cubic Cu6MoO8 (space group Pm-3, #200), (201) facet; r2SCAN (remark: may be polar); surface energy 0.70 J/m²
orthorhombic Ti2Ge3Si (space group Amm2, #38), (102) facet; r2SCAN; surface energy 1.25 J/m²
RbNbTeO6 (space group Imma), (103) surface; r2SCAN (remark: may be polar); surface energy 1.13 J/m²
triclinic Fe13Si2 (space group P-1, #2), (011) facet; r2SCAN; surface energy 2.40 J/m²
orthorhombic W2Mo3Si3 (space group Ibam, #72), (010) facet; r2SCAN; surface energy 2.48 J/m²
tetragonal Hf5Ru3 (space group P4/mmm, #123), (103) facet; r2SCAN; surface energy 2.27 J/m²
rhombohedral Sr2Cu15Zn2 (space group R-3m, #166), (10-11) facet; r2SCAN; surface energy 1.11 J/m²
monoclinic Ti6N5 (space group C2/m, #12), (131) facet; PBEsol; surface energy 1.71 J/m²
Ag2HgGeTeS3 (space group Cm), (111) surface; r2SCAN+rVV10; surface energy 0.41 J/m²
monoclinic AgPtO2 (space group P2/m, #10), (10-1) facet; r2SCAN (remark: may be polar); surface energy 0.77 J/m²
Tm2CdGe2 (space group P4/mbm), (110) surface; r2SCAN; surface energy 1.25 J/m²
cubic YZr3Ir2 (space group Fd-3m, #227), (111) facet; r2SCAN; surface energy 1.41 J/m²
trigonal CsK2Sc(PO4)2 (space group P-3m1, #164), (0001) facet; r2SCAN (remark: may be polar); surface energy 0.83 J/m²
rhombohedral Sn5SbTe4 (space group R-3m, #166), (10-17) facet; r2SCAN+rVV10; surface energy 0.42 J/m²
rhombohedral La3ScO6 (space group R-3, #148), (11-23) facet; r2SCAN; surface energy 0.99 J/m²
zinc blende GeSi, (210) facet; r2SCAN+rVV10; surface energy 1.54 J/m²
tetragonal AgHg2BSe4 (space group I-42m, #121), (001) facet; r2SCAN+rVV10 (remark: may be polar); surface energy 1.22 J/m²
KSrN4 (space group C2/m), (110) surface; r2SCAN+rVV10; surface energy 0.63 J/m²
orthorhombic K2CdO2 (space group Pbcn, #60), (010) facet; r2SCAN; surface energy 0.54 J/m²
MgSnAsP (space group I212121), (103) surface; r2SCAN+rVV10 (remark: may be polar); surface energy 0.92 J/m²
monoclinic Ta2NiAs (space group P21/m, #11), (100) facet, spin-paired calculation; r2SCAN+rVV10; surface energy 2.19 J/m²
monoclinic Cd2Zn2TeS3 (space group C2, #5), (30-1) facet; r2SCAN+rVV10; surface energy 0.52 J/m²
hexagonal BaGa(BO3)F2 (space group P-62c, #190), (11-24) facet; r2SCAN; surface energy 0.88 J/m²
MnB (space group Cmcm), (130) surface; r2SCAN; surface energy 3.01 J/m²
hexagonal Ag3Al (space group P63/mmc, #194), (30-31) facet; r2SCAN; surface energy 1.00 J/m²
Mn3TeO6 (space group R-3), (21-31) surface; r2SCAN; surface energy 0.62 J/m²
orthorhombic TiW3 (space group Immm, #71), (112) facet; r2SCAN; surface energy 3.08 J/m²
monoclinic SrLaNiRuO6 (space group Pc, #7), (011) facet; r2SCAN (remark: may be polar); surface energy 1.29 J/m²
rhombohedral Ho3CrO6 (space group R-3, #148), (21-31) facet; r2SCAN; surface energy 1.44 J/m²
rhombohedral MgSb2Te4 (space group R-3m, #166), (0001) facet; r2SCAN+rVV10; surface energy 0.15 J/m²
G-phase Zr6Co16Ge7, (311) facet; r2SCAN; surface energy 2.26 J/m²
tetragonal Zn2SiTe4 (space group I-4, #82), (001) facet; r2SCAN+rVV10; surface energy 0.52 J/m²